First-principles data

bare Rh(111), surface Rh atom (bonded to 9 Rh, and to Br of the adsorbate; level with the adsorbate-free surface's top heavy atom; one of 3 alike) beside adsorbed atomic Br, coverage 1.01 per nm² | PBEsol ΔSCF on r2SCAN+rVV10 geometries | core-level Rh 3d5/2 binding energy (from the Fermi level, calibrated to one measured line) 306.88 eV | core-level Rh 3d5/2 binding-energy shift (relative to the substrate's own line) -0.34 eV
cubic BAs (space group F-43m), C on B's site, neutral, 1 unpaired electron | DFT-HSE06 (remark: rough, as its electronic state depends on the k-points) | distance from C to As (the 4 nearest As) 2.06 Å
Ga₂O₃ in the amorphous phase, Ga atom (neighbours O at 1.80, 1.81, 1.85 and 1.85 Å; nearest metal Ga at 3.02 Å; 4.53 Å from the defect) at an O vacancy (charge +1; the missing O was bonded to 3 Ga; nearest metals Ga at 1.7 Å, Ga at 1.9 Å, Ga at 2.4 Å, Ga at 3.3 Å and Ga at 3.6 Å) | DFT-r2SCAN (remark: a learned potential made the glass; this form is never the stable one in HSE06) | net s spin on the atom (in its PAW sphere) 0.004 electrons | net p spin on the atom (in its PAW sphere) 0.004 electrons | net d spin on the atom (in its PAW sphere) 0.001 electrons
dissociative electron attachment to gas-phase TaO(NH₂)₂ producing TaO(NH₂)⁻ and NH₂ | ωB97M-V//ωB97X-D3(BJ) (remark: not checked against measurements) | thermochemical threshold energy at 0 K 3.61 eV
bond breaking in a free MnBr molecule to give neutral Mn and Br atoms | ωB97M-V//ωB97X-D3(BJ) (remark: not checked against measurements; includes a large, rough spin-orbit shift) | bond dissociation energy at 0 K 2.67 eV
Cu substituting for Co at the coincidence interface of Si-terminated CoSi2(111) with N-terminated WC-type TaN(0001), Γ = 1/0.86 atoms/nm², 7:12 interface supercell, twisted by 10.9°, TaN lattice strained -2.2% and -2.2% | DFT-r2SCAN (remark: not checked against measurements; an idealized interface, with no sites tried inside the TaN; a lower structure may exist; the clean interface may be only metastable; the conductor would break within itself first; the fracture surfaces are metastable) | free-surface segregation energy from a substitutional site in bulk CoSi2 (negative if bound) (solute on the CoSi2 fracture surface) -0.58 eV
methylated amorphous SiO2 (a model of SiOCH), with 2.8 Si-CH3 and 1.4 OH per nm², reaction O-H* + Ta(NMe2)5 → O-Ta(NMe2)4* + HNMe2 (Ta(NMe2)5 = pentakis(dimethylamido)tantalum) at a full inhibitor layer of (dimethylamino)trimethylsilane (bound by SiMe3(NMe2) + H* → SiC3H9* + C2H7N; 0.7 per nm²), 1.45 nm² cell, gas at 10 Pa | transition-state theory on ωB97M-V//r2SCAN+rVV10 (remark: not checked against measurements; one patch of a glass that a learned potential made; the slab may have a lower form; with estimated vibrations) | Arrhenius activation energy of the reaction from the adsorbed state (250 °C) 0.97 eV | log10 of the rate constant of the reaction from the adsorbed state in s⁻¹ (250 °C) 4.5 | log10 of the reverse rate constant in s⁻¹ (250 °C) 2.5 | log10 of the reaction probability per collision (250 °C) -7.3
SrMoO₃/t-PbZr₀.₅Ti₀.₅O₃ (P4mm)/SrMoO₃ (001) junction with SrO-terminated electrodes at zero bias (short circuit), 17 cation planes thick, ending in (Zr,Ti)O2, ordered alloy, cubic perovskite SrMoO3 strained to fit the film, abrupt single-domain model, planes counted from the interface that the polarization points away from | r2SCAN+rVV10 (remark: not checked against measurements) | density of states at the Fermi level in cation plane 7 5.9e-07 per eV per cation | density of states at the Fermi level in cation plane 8 1.9e-06 per eV per cation | density of states at the Fermi level in cation plane 9 2e-05 per eV per cation | density of states at the Fermi level in cation plane 10 8.1e-05 per eV per cation | density of states at the Fermi level in cation plane 11 0.00080 per eV per cation | density of states at the Fermi level in cation plane 12 0.0034 per eV per cation
amorphous Al₂O₃ surface bearing 7.2 OH groups per nm², reaction WOCl4 → WOCl3* + Cl* (with one of the surface's O pulled off it and onto the W in the product's settled form), 1.11 nm² supercell, gas pressure 10 Pa | transition-state theory on r2SCAN+rVV10 (remark: this method missed its lab check on sticking probabilities; a higher saddle may lie on the way; includes a surface proton's move; one patch of a glass that a learned potential made; other bonds change too; the slab has a lower form; with estimated vibrations) | log10 of the prefactor of the reaction from the adsorbed state in s⁻¹ (250 °C) 12.3 | log10 of the rate constant of the reaction from the adsorbed state in s⁻¹ (250 °C) 6.4
gaseous Ge(SH)2⁺, doublet, cation of: bis(sulfanyl)germanium | ωB97X-D3(BJ) | zero-point energy 0.521 eV | lowest harmonic wavenumber 102 cm-1 | highest harmonic wavenumber 2713 cm-1
a-InGaZnO (In:Ga:Zn = 5:1:3), O atom (bonded to 2 In and 2 Zn at 2.00 to 2.21 Å), pristine, quenched model 4 | DFT-r2SCAN (remark: such values missed their lab check; a learned potential made the glass) | quadrupole coupling C_Q of ¹⁷O -3.16 MHz | field-gradient asymmetry η 0.42
gas-phase dissociation Fe(CO)4(CNMe)⁻ (in loosely held pieces) → Fe(CO)3(CNMe)⁻ + CO, CNMe: methyl isocyanide | ωB97M-V//ωB97X-D3(BJ) (remark: not checked against measurements; the double hybrid and the other functionals disagree) | dissociation energy at 0 K 0.76 eV
Cu_W in a-Ru₄₆W₂₈N₂₆, averaged over sites | PBEsol on r2SCAN geometries (remark: not checked against measurements; a learned potential made the glass; some hops end in hardly any well; only 2 sites gave a value; sites were chosen for an easy hop of the host's atom) | barrier to hop into a neighbouring W vacancy 0.54 eV | activation energy of the vacancy hop relative to W's own (barrier difference less binding) -0.55 eV
initially unpassivated molybdenum (100) surface with sulfur adsorbed to an areal density of 1.3 atoms/nm², cell area 0.79 nm² | RPBE//r2SCAN+rVV10 (remark: a rebuilt layer, which a real surface needn't reach; r2SCAN+rVV10 missed its lab check on level shifts; r2SCAN+rVV10's magnetism here may be an artefact) | work function 3.83 eV | change in work function from the unmodified surface -0.08 eV
NiSi (space group Pnma), Cl at a vacancy trap on the Ni sublattice, Cl coordinated by 5 Ni and 1 Si, one Si displaced from its lattice site onto the Ni sublattice | PBEsol on rescaled r2SCAN geometries (remark: not checked against measurements; the small cell strains the interstitial, raising its energy) | binding energy of interstitial Cl to the vacancy (positive if they attract, without zero-point energy) 2.04 eV | binding energy of interstitial Cl to the vacancy (positive if they attract, with zero-point energy from r2SCAN) 2.03 eV
layered hexagonal (held flat) AlN with B on 8.33% of the cation sites, clamped to the wurtzite phase's (0001) plane at -3% biaxial strain, one quasi-random Al44B4N48 cell | DFT-PBEsol (remark: not checked against measurements) | energy relative to the wurtzite film 568.9 meV per formula unit
single Cr atom on freestanding 1H-MoS₂ monolayer with two adjacent S column vacancies (four S atoms missing) | RPBE on r2SCAN+rVV10 geometries (remark: the same calculation in r2SCAN+rVV10 missed its lab check) | binding energy (at its deepest site, against the free atom, positive if bound) 2.46 eV | energy relative to the free atom (at the transition state for passing through) -0.66 eV | energy relative to an adatom on the pristine sheet (at its deepest site) -1.63 eV | energy relative to an adatom on the pristine sheet (at the transition state for passing through) 0.17 eV
zinc-blende Ge₀.₅Si₀.₅, Mg interstitial, each chemical potential set to the energy per atom of the pure element | DFT-HSE06 (remark: a lower state may be missing; not checked against measurements) | formation energy with Fermi level in mid gap 2.14 eV | most stable charge with Fermi level in mid gap 2 e | formation energy with Fermi level at valence band top (charge +2) 1.05 eV | formation energy with Fermi level at valence band top (charge +1) 1.82 eV
clean (0001) facet of Ru, reaction RuO4 → RuO3* + O* at a full inhibitor layer of ethanol (bound by EtOH → C2H5O* + ½ H2; 5.7 per nm²), less one molecule per cell,, supercell area of 1.57 nm² | r2SCAN+rVV10 (remark: an unconfirmed saddle; other bonds change too; the inhibitors move aside, over an unknown barrier) | Bader charge of the reacting O atom at the transition state -0.94 e
InGaZnO₄ in a low-density amorphous state at 5.24 g/cm³, O atom (bonded to 1 In and 2 Zn; 2.80 Å from the defect) at interstitial H (charge -1; as H on metal; nearest metals Zn at 1.8 Å, In at 1.9 Å, Zn at 2.7 Å, Ga at 2.7 Å and In at 2.8 Å) | DFT-r2SCAN (remark: not checked against measurements; a learned potential made the glass; usually not the lowest form at this charge; includes a lasting rearrangement of the glass; without the cell's charged background, about 0.2 eV higher per unit of positive charge; with the core hole its sign may differ) | initial-state O 1s binding-energy shift (relative to its element's mean in the defect-free film) -0.69 eV | initial-state O 1s binding-energy shift (relative to the same atom without the defect) 0.05 eV
a free-standing (111) film of 4 cation layers cut from non-polar orthorhombic (Pbcn) HfO2, indexed on a 4.9 × 5.7 × 5.2 Å cell, bare | r2SCAN+rVV10 (remark: not checked against measurements; it may have no barrier to the lower form; only metastable) | mean bond length of O bound to 2 cations (at the surface) 1.98 Å | mean Bader charge of O bound to 2 cations (at the surface) -1.26 e | mean bond length of O bound to 3 cations (at the surface) 2.12 Å | mean Bader charge of O bound to 3 cations (at the surface) -1.35 e
N_O with added H near the a-HfO₂/a-InGaZn₄O₇ interface, 2.7 Å from interface 1 on the amorphous InGaZn₄O₇ side | DFT-HSE06 (remark: one site in one model; not checked against measurements) | binding energy (positive if bound) relative to interstitial H 5.8 Å into the amorphous InGaZn4O7 (Fermi level at the CBM of amorphous InGaZn4O7) 1.35 eV
[WO₂(C₃H₃O₄)(OH)(H₂O)](aq), distorted octahedral, singlet, ligand bound by 2 carboxyl O, protonated at carboxyl O; ligand, in any protonation state: malonate | ωB97M-V/SMD//B3LYP-D4 with no outer waters | lowest Wiberg bond order from W to the ligand's carboxyl O 0.22 | highest Wiberg bond order from W to the ligand's carboxyl O 0.53 | lowest Wiberg bond order from W to oxo 1.69 | highest Wiberg bond order from W to oxo 1.70 | Wiberg bond order from W to hydroxide 0.83 | Wiberg bond order from W to water 0.22
the gas-phase dissociative ionization e⁻ + MgH(NHMe) → MgH⁺ + NHMe + 2 e⁻ | CCSD(T)//ωB97X-D3(BJ) (remark: not checked against measurements) | thermochemical threshold energy at 0 K 10.20 eV
gas-phase ion-pair formation e⁻ + SiMe(OSiH3) → SiMe⁺ + SiH3O⁻ + e⁻ | CCSD(T)//ωB97X-D3(BJ) (remark: not checked against measurements) | thermochemical threshold energy at 0 K 9.20 eV
[Pd(NH₃)₂(H₂O)₂]²⁺ dissolved in water, singlet square-planar complex | B3LYP-D4/C-PCM with no outer waters | O-H bond length of the most positive H 0.974 Å | zero-point energy 340.9 kJ/mol | coordination number of Pd 4
amorphous InGaO_x (In/Ga = 1/5), O atom (bonded to 4 Ga; 3.84 Å from the defect) at interstitial H (charge +1; as a hydroxyl; nearest metals Ga at 2.4 Å, Ga at 2.5 Å, In at 2.7 Å, Ga at 2.8 Å and Ga at 3.0 Å) | HSE06 on r2SCAN geometries (remark: such values missed their lab check; a learned potential made the glass) | quadrupole coupling C_Q of ¹⁷O 3.19 MHz
isolated slab with 5 metal-atom layers built from bulk P42/nmc Hf₀.₅Zr₀.₅O₂ in the (101) orientation, indexed with a = 3.6 Å, b = 3.6 Å, c = 5.2 Å, alternating Hf/Zr layers, coverage of 3 HCl per 45 Å² surface cell on each side | r2SCAN+rVV10 (remark: not checked against measurements; it may have no barrier to the lower form; sensitive to the arrangement of H; only metastable) | mean bond length of H2O bound to 1 cation (at the face with the higher vacuum level) 2.18 Å | mean Bader charge of H2O bound to 1 cation (at the face with the higher vacuum level) 0.02 e
amorphous Si3N4 with 4.3 NH2 and 4.3 NH per nm², reaction C5H9O2* + H* → C4H10 + CO2* at a full inhibitor layer of pivalic acid (bound by tBuCOOH + NH2* → C5H9O2* + NH3; 3.4 per nm²), 1.16 nm² cell | ωB97M-V//r2SCAN+rVV10 (remark: r2SCAN+rVV10 missed its lab check on layers' densities and losses; a higher saddle may lie on the way; an unconfirmed saddle; its edge-sharing tetrahedra may be unusually reactive; one patch of a glass that a learned potential made; the product isn't quite the equation's; the saddle may be that of another motion; the slab has a lower form) | activation barrier 4.53 eV
breaking of the silicon-silicon bond in SiH₂(OH)-SiH₂SiH₃ (a molecular model of silicon) by the F⁻ ion in water, 3 extra explicit H2O, [etchant] = 1 M, associative pathway | PBE0-D3(BJ)/SMD//B3LYP-D4 (remark: this method missed its lab check) | Gibbs energy barrier at 25 °C (largest rise from the reactants or any minimum reached first) 52.3 kJ/mol | log10 of the Eyring rate per bond in s⁻¹ (25 °C, 1 mol/L of etchant) 3.6
an O vacancy near the interface of GeO2 on Ge(001), 4.9 Å into the amorphous GeO2 from interface 2, at a site bonded to 2 Ge | DFT-r2SCAN (remark: one site in one model; one charge is only metastable; the same calculation in HSE06 missed its lab check) | transition level above valence band of Ge (0/-1) 0.88 eV | transition level above valence band of Ge (0/-2) 0.48 eV
threefold-coordinated C atom with one dangling bond and three Si neighbours, near the interface between SiO₂ and 4H-SiC(112̄0), distance 0.9 Å from interface 1 into 4H-SiC | DFT-HSE06 (remark: one site in one model; this method missed its lab check) | isotropic C-13 hyperfine coupling of the atom with the most spin (charge state 0) 101.0 MHz